Calculated properties

We ran DFT (LDA) on v_Te (q = 0) in Bi2Te2Se (R-3m) (35-atom supercell, referenced to the pure elements) (remark: doubtful: it includes the strain energy of another functional's geometry) and found that its defect formation enthalpy ΔH_f is 1.69 eV.

When a neutral Ge vacancy in WMoGeSi3 (P4mm) (24-atom cell, from the pure elements) is calculated with DFT (PBEsol), the defect formation enthalpy ΔH_f is 2.47 eV.

When v_Al (q = 0) (site 1 of 3) in Al3B5N8 (Cm) (32-atom supercell, referenced to the pure elements) is calculated with DFT (r2SCAN) (remark: doubtful: the run may have ended in a false, metastable or unconverged electronic or spin state), the defect formation enthalpy ΔH_f is 7.67 eV.

When v_Al (q = 0) (site 1 of 3) in In2Al3SbAs4 (P1) (30-atom supercell, referenced to the pure elements) is calculated with DFT (PBE), the defect formation enthalpy ΔH_f is 1.93 eV.

We ran optB88-vdW on v_S (q = 0) (next to 3 Mo) in WMoS4 (P-6m2) (24-atom supercell at +2.25% equibiaxial strain parallel to (0001), pure elements as reservoirs) and found that its defect formation enthalpy ΔH_f is 3.45 eV.

When a neutral Li interstitial in Sn6GeSi5 (P1) (24-atom cell, from the pure elements) is calculated with PET-OMAD-S (machine-learned potential), the defect formation enthalpy ΔH_f is -0.32 eV.

When Ga_Pd (q = 0) in Pd3Ga7 (Im-3m) (40-site supercell, μ_Ga at the Ga-rich limit) is calculated with SevenNet-l3i5 (machine-learned potential), the defect formation enthalpy ΔH_f is -0.03 eV.

When I_Se (q = 0) in BiSeI (Pnma) (24-atom supercell, referenced to the pure elements) is calculated with r2SCAN+D4 (remark: doubtful: it includes the strain energy of another functional's geometry), the defect formation enthalpy ΔH_f is 1.10 eV.

We ran r2SCAN+rVV10 on v_O (q = 0) in HfZrO4 (I4_1/a) (24-atom supercell, referenced to the pure elements) (remark: doubtful: it includes the strain energy of another functional's geometry) and found that its defect formation enthalpy ΔH_f is 6.57 eV.

We ran DFT (PBEsol) on O_i (q = 0) in PbCdSSe (R3m) (28-atom supercell, referenced to the pure elements) and found that its defect formation enthalpy ΔH_f is -0.77 eV.

When v_Cd (q = 0) in CdZnO2 (P3m1) (36-atom supercell, referenced to the pure elements) is calculated with SevenNet-0 (machine-learned potential), the defect formation enthalpy ΔH_f is 4.13 eV.

When v_Ga (q = 0) in GaScN2 (P-4m2) (32-atom supercell, referenced to the pure elements) is calculated with DFT (PBE), the defect formation enthalpy ΔH_f is 6.70 eV.

We ran DFT (LDA) on v_As (q = 0) (site 2 of 5) in Ga6PAs5 (P3m1) (36-atom supercell, referenced to the pure elements) (remark: doubtful: it includes the strain energy of another functional's geometry) and found that its defect formation enthalpy ΔH_f is 3.33 eV.

When F_i (q = 0) in Ge2BiSbTe5 (Cm) (36-atom supercell, referenced to the pure elements) is calculated with SevenNet-0 (machine-learned potential), the defect formation enthalpy ΔH_f is -1.91 eV.

We ran MACE-MPA-0 (machine-learned potential) on v_Li (q = 0) (site 3 of 5) in Li5PCl2 (P2/m) (32-atom supercell, referenced to the pure elements) and found that its defect formation enthalpy ΔH_f is 1.23 eV.

When In_i (q = 0) in GaIn2AsSb2 (P3m1) (24-atom supercell, referenced to the pure elements) is calculated with DFT (LDA) (remark: doubtful: it includes the strain energy of another functional's geometry), the defect formation enthalpy ΔH_f is 0.74 eV.

When B_i (q = 0) in FeCoNi (Imm2) (27-atom supercell, referenced to the pure elements) is calculated with DFT (LDA), the defect formation enthalpy ΔH_f is 0.11 eV.

When v_C (q = 0) (site 2 of 3) in Si2CGe (Cm) (36-atom supercell, referenced to the pure elements) is calculated with DFT (r2SCAN) (remark: doubtful: it includes the strain energy of another functional's geometry), the defect formation enthalpy ΔH_f is 0.55 eV.

We ran WC on Sb_Al (q = 0) in InAlSb2 (P-4m2) (32-atom supercell, referenced to the pure elements) (remark: doubtful: it includes the strain energy of another functional's geometry) and found that its defect formation enthalpy ΔH_f is 1.57 eV.

When v_In (q = 0) (next to 4 P) in In3Ga2P3As2 (Cm) (30-atom supercell, referenced to the pure elements) is calculated with PBEsol+D3 (remark: doubtful: it includes the strain energy of another functional's geometry), the defect formation enthalpy ΔH_f is 4.33 eV.

When a neutral Se vacancy in ZnHgSeTe (Pmm2) (under +0.5% of biaxial strain in the (100) plane ({100} on the underlying tetragonal axes), 32-atom cell, from the pure elements) is calculated with vdW-DF-cx (remark: doubtful: it includes the strain energy of another functional's geometry), the defect formation enthalpy ΔH_f is 2.63 eV.

We ran DFT (r2SCAN) on v_Ga (q = 0) in YGa2 (P6/mmm) (24-site supercell, μ_Y at the Y-rich limit) (remark: doubtful: it includes the strain energy of another functional's geometry) and found that its defect formation enthalpy ΔH_f is 0.68 eV.

When v_Mo (q = 0) in WMoTe4 (Pmma) (24-atom supercell, referenced to the pure elements) is calculated with PET-MAD-S 1.6 (machine-learned potential) (remark: doubtful: it includes the strain energy of another functional's geometry), the defect formation enthalpy ΔH_f is 2.73 eV.

We ran DFT (PBEsol) on a neutral O vacancy (next to 1 W) in Pb2MoWO8 (I-4) (24-atom cell, from the pure elements) and found that its defect formation enthalpy ΔH_f is 4.99 eV.

When a neutral Te vacancy (site 3 of 3) in BiSb3Se3Te3 (Cm) (30-atom cell, from the pure elements) is calculated with BLYP+D3 (remark: doubtful: it includes the strain energy of another functional's geometry), the defect formation enthalpy ΔH_f is 1.48 eV.

When v_Zr (q = 0) (site 1 of 2) in HfZr3Ti2N6 (P-3m1) (48-atom supercell, referenced to the pure elements) is calculated with RPBE (remark: doubtful: it includes the strain energy of another functional's geometry), the defect formation enthalpy ΔH_f is 2.02 eV.

When Co_S (q = 0) (4-fold site) in Co9S8 (I4/mmm) (34-site supercell, μ_S at the S-rich limit) is calculated with DFT (PBE), the defect formation enthalpy ΔH_f is 5.21 eV.

We ran DFT (LDA) on Mo_W (q = 0) (site 1 of 2) in W2MoS4Se2 (P3m1) (36-atom supercell, referenced to the pure elements) (remark: doubtful: it includes the strain energy of another functional's geometry) and found that its defect formation enthalpy ΔH_f is -0.32 eV.

We ran DFT (r2SCAN) on P_I (q = 0) in MgCdPI (P3m1) ((0001) biaxial strain ε = -1% (indexed on the ordered crystal's axes), 36 atoms per cell, elemental reference states) (remark: doubtful: it includes the strain energy of another functional's geometry) and found that its defect formation enthalpy ΔH_f is 1.63 eV.

When Cu_Al (q = 0) in Ti2CuAl (Pmmm) (32-atom supercell, referenced to the pure elements) is calculated with DFT (PBE), the defect formation enthalpy ΔH_f is 0.81 eV.

When v_W (q = 0) (site 1 of 2) in W2MoReS8 (Pmm2) (24-atom supercell, referenced to the pure elements) is calculated with PBE+D3(BJ), the defect formation enthalpy ΔH_f is 6.05 eV.

When v_Pt (q = 0) in Cu6PtGa (P4/mmm) (32-atom supercell, referenced to the pure elements) is calculated with MACE-MPA-0 (machine-learned potential), the defect formation enthalpy ΔH_f is 1.68 eV.